First-principles data

Our DFT code (r²SCAN) predicts that MoSe2, doped with 10^19.6 cm⁻³ Nb, grown at 440 °C with anion share 0 has a base-10 logarithm of the hole concentration per cm³ of 19.25, an acceptor energy level of 0.0840 eV, a log10 of the solubility limit in cm⁻³ of 19.72 and a μ − μ_sat of -0.0645 eV.
VASP (PBEsol with hybrid band edges) predicts that a crystal of GaAs with zinc doping of 10^18.3 per cm³, thermally annealed at 475 °C following 475 °C growth at anion share 0.7 under hydrogen at 10^−1 bar has a base-10 logarithm of the hole concentration per cm³ of 18.30, an acceptor energy level of 0.0223 eV, a log10 of the compensating charge concentration in cm⁻³ of 13.91 and a μ − μ_sat of -0.330 eV.